DFT results

## a-In2O3, In atom (bonded to 6 O; 2.25 Å from the defect) at an O vacancy holding one H (charge +1; as H on metal; the missing O was bonded to 4 In; nearest metals In at 1.9 Å, In at 2.2 Å, In at 2.2 Å, In at 2.7 Å and In at 3.4 Å)
HSE06 on r²SCAN geometries results
remark: such values missed their lab check, which had only other elements; a learned potential made the glass
quadrupole coupling C_Q of ¹¹⁵In: 208 MHz

## amorphous InZnO_x (In/Zn = 2/1), In atom (with a share of the trapped electrons; neighbours O at 2.08, 2.15, 2.19 and 2.35 Å; nearest metal In at 2.93 Å; 2.26 Å from the defect) at interstitial H (charge -1; as a hydroxyl; nearest metals Zn at 2.2 Å, In at 2.3 Å, In at 2.4 Å, In at 2.6 Å and Zn at 2.7 Å)
HSE06 on r²SCAN geometries results
remark: such values missed their lab check, which had only other elements; a learned potential made the glass; it may ionize in a larger cell; metals trap two of the electrons, and in HSE06 such forms are almost never as stable as charge +1; includes a lasting rearrangement of the glass
quadrupole coupling C_Q of ¹¹⁵In: -308 MHz
field-gradient asymmetry η: 0.73

## amorphous indium gallium zinc oxide with an atomic ratio of In:Ga:Zn = 3:2:1, In atom (bonded to 5 O; to 6 O without the defect; 2.28 Å from the defect) at an O vacancy (charge +2; the missing O was bonded to 3 In; nearest metals In at 2.0 Å, In at 2.3 Å, In at 2.4 Å, Ga at 3.1 Å and Ga at 3.4 Å)
HSE06 on r²SCAN geometries results
remark: such values missed their lab check, which had only other elements; a learned potential made the glass
quadrupole coupling C_Q of ¹¹⁵In: -203 MHz

## amorphous InGaO_x (In/Ga = 2/1), In atom (bonded to 6 O at 2.09 to 2.27 Å), quenched, defect-free, sample ID 5
r²SCAN with semicore states results
remark: such values missed their lab check, which had only other elements; a learned potential made the glass
quadrupole coupling C_Q of ¹¹⁵In: -95 MHz

## amorphous indium gallium zinc oxide with an atomic ratio of In:Ga:Zn = 2:1:3, In atom (bonded to 6 O; 2.52 Å from the defect) at interstitial H (charge +1; as a hydroxyl; nearest metals Zn at 2.4 Å, Zn at 2.5 Å, In at 2.5 Å, Ga at 2.7 Å and In at 2.7 Å)
HSE06 on r²SCAN geometries results
remark: such values missed their lab check, which had only other elements; a learned potential made the glass; includes a lasting rearrangement of the glass
quadrupole coupling C_Q of ¹¹⁵In: 79 MHz

## amorphous InGaO_x (In/Ga = 3/1), In atom (bonded to 6 O at 2.04 to 2.64 Å), quenched, defect-free, sample ID 6
r²SCAN with semicore states results
remark: such values missed their lab check, which had only other elements; a learned potential made the glass
quadrupole coupling C_Q of ¹¹⁵In: 241 MHz

## amorphous indium gallium zinc oxide with an atomic ratio of In:Ga:Zn = 3:1:1, In atom (bonded to 5 O at 2.04 to 2.21 Å), quenched, defect-free, sample ID 6
r²SCAN with semicore states results
remark: such values missed their lab check, which had only other elements; a learned potential made the glass
quadrupole coupling C_Q of ¹¹⁵In: 164 MHz

## amorphous indium gallium zinc oxide with an atomic ratio of In:Ga:Zn = 2:3:1, In atom (bonded to 5 O; to 6 O without the defect; 2.55 Å from the defect) at an O vacancy holding two H (charge +2; as one H on metal and a hydroxyl; the missing O was bonded to 2 In and 1 Ga; nearest metals Ga at 1.8 Å, In at 2.1 Å, In at 2.5 Å, Ga at 2.9 Å and Zn at 3.1 Å)
HSE06 on r²SCAN geometries results
remark: such values missed their lab check, which had only other elements; a learned potential made the glass
quadrupole coupling C_Q of ¹¹⁵In: 264 MHz

## amorphous indium gallium zinc oxide with an atomic ratio of In:Ga:Zn = 2:1:2, In atom (bonded to 5 O; 3.93 Å from the defect) at an O vacancy with one H 2.1 Å away (charge -1; as H on metal; the missing O was bonded to 3 In and 1 Zn; the metals nearest to the vacant site are Zn at 1.7 Å, In at 1.7 Å, In at 2.1 Å, In at 2.6 Å and Zn at 3.6 Å)
LAK on r²SCAN geometries results
remark: such values missed their lab check, which had only other elements; a learned potential made the glass; it may ionize in a larger cell; metals trap two of the electrons, and in HSE06 such forms are almost never as stable as charge +1
quadrupole coupling C_Q of ¹¹⁵In: 150 MHz

## amorphous InGaO_x (In/Ga = 1/1), In atom (bonded to 4 O; 3.78 Å from the defect) at an O vacancy holding two H (charge 0; as two H on metals; the missing O was bonded to 3 In and 1 Ga; nearest metals In at 1.9 Å, In at 2.1 Å, Ga at 2.4 Å, In at 2.5 Å and In at 3.9 Å)
HSE06 on r²SCAN geometries results
remark: such values missed their lab check, which had only other elements; a learned potential made the glass
quadrupole coupling C_Q of ¹¹⁵In: 413 MHz

## amorphous In-Ga-Zn oxide (In:Ga:Zn = 4:1:1), In atom (bonded to 6 O; 3.77 Å from the defect) at an O vacancy with one H 3.6 Å away (charge -1; as H on metal; the missing O was bonded to 2 In, 1 Ga and 1 Zn; the metals nearest to the vacant site are Zn at 1.8 Å, In at 1.8 Å, Zn at 2.5 Å, In at 2.7 Å and In at 3.5 Å)
HSE06 on r²SCAN geometries results
remark: such values missed their lab check, which had only other elements; a learned potential made the glass; it may ionize in a larger cell; metals trap two of the electrons, and in HSE06 such forms are almost never as stable as charge +1
quadrupole coupling C_Q of ¹¹⁵In: -175 MHz

## amorphous indium gallium zinc oxide with an atomic ratio of In:Ga:Zn = 5:1:6, In atom (bonded to 6 O; 2.64 Å from the defect) at interstitial H (charge -1; as a hydroxyl; nearest metals In at 2.6 Å, In at 2.6 Å, In at 2.6 Å, Ga at 2.7 Å and Zn at 2.9 Å)
DFT (r2SCAN) results
remark: such values missed their lab check, which had only other elements; a learned potential made the glass; it may ionize in a larger cell; metals trap two of the electrons, and in HSE06 such forms are almost never as stable as charge +1; includes a lasting rearrangement of the glass
quadrupole coupling C_Q of ¹¹⁵In: -323 MHz
field-gradient asymmetry η: 0.65

## amorphous InZnO_x (In/Zn = 1/2), In atom (bonded to 6 O at 2.14 to 2.30 Å), quenched, defect-free, sample ID 3
r²SCAN with semicore states results
remark: such values missed their lab check, which had only other elements; a learned potential made the glass
quadrupole coupling C_Q of ¹¹⁵In: 236 MHz

## a-InGaZnO4 obtained at a quenching rate of 3 K ps⁻¹, In atom (bonded to 5 O; to 4 O without the defect; 3.42 Å from the defect) at an O vacancy (charge +2; the missing O was bonded to 2 Ga and 2 Zn; nearest metals Ga at 2.1 Å, Zn at 2.2 Å, Zn at 2.3 Å, Ga at 2.4 Å and In at 3.4 Å)
HSE06 on r²SCAN geometries results
remark: such values missed their lab check, which had only other elements; a learned potential made the glass
quadrupole coupling C_Q of ¹¹⁵In: -265 MHz

## amorphous In-Zn oxide (In:Zn = 5:1), In atom (bonded to 4 O; to 5 O without the defect; 2.82 Å from the defect) at an O vacancy (charge 0; the missing O was bonded to 3 In; nearest metals In at 2.3 Å, In at 2.3 Å, In at 2.4 Å, In at 2.8 Å and In at 3.2 Å)
LAK on r²SCAN geometries results
remark: such values missed their lab check, which had only other elements; a learned potential made the glass
quadrupole coupling C_Q of ¹¹⁵In: 321 MHz

## amorphous indium gallium zinc oxide with an atomic ratio of In:Ga:Zn = 5:1:3, In atom (bonded to 5 O; 3.55 Å from the defect) at an O vacancy holding one H (charge +1; as H on metal; the missing O was bonded to 2 In and 2 Zn; nearest metals Zn at 1.8 Å, In at 2.2 Å, In at 2.2 Å, Zn at 2.9 Å and Zn at 3.5 Å)
HSE06 on r²SCAN geometries results
remark: such values missed their lab check, which had only other elements; a learned potential made the glass
quadrupole coupling C_Q of ¹¹⁵In: -167 MHz

## amorphous indium gallium zinc oxide with an atomic ratio of In:Ga:Zn = 10:1:1, In atom (bonded to 5 O; 3.21 Å from the defect) at an O vacancy holding one H (charge +1; as H on metal; the missing O was bonded to 2 In and 1 Ga; nearest metals In at 1.8 Å, In at 2.2 Å, Ga at 2.8 Å, In at 3.2 Å and In at 3.6 Å)
HSE06 on r²SCAN geometries results
remark: such values missed their lab check, which had only other elements; a learned potential made the glass
quadrupole coupling C_Q of ¹¹⁵In: -237 MHz

## amorphous In-Ga oxide (In:Ga = 1:2), In atom (bonded to 5 O at 2.09 to 2.22 Å), defect-free, quenched sample 8
LAK on r²SCAN geometries results
remark: such values missed their lab check, which had only other elements; a learned potential made the glass
quadrupole coupling C_Q of ¹¹⁵In: -188 MHz

## amorphous In-Ga-Zn oxide (In:Ga:Zn = 2:1:1), In atom (bonded to 6 O; 3.44 Å from the defect) at an O vacancy holding two H (charge +2; as one H on metal and a hydroxyl; the missing O was bonded to 1 In, 2 Ga and 1 Zn; nearest metals Ga at 1.7 Å, Zn at 2.0 Å, In at 2.2 Å, Ga at 2.9 Å and In at 3.8 Å)
HSE06 on r²SCAN geometries results
remark: such values missed their lab check, which had only other elements; a learned potential made the glass
quadrupole coupling C_Q of ¹¹⁵In: 206 MHz